DFT results

Q: What does PBE give for CdAg₃ [#58]?
A: The calculated band gap is 0.00 eV.